According to DFT-HSE06, Al2BiP (space group I-42d) has a calculated minimum direct band gap of 1.46 eV and a calculated band gap with SOC of 1.18 eV.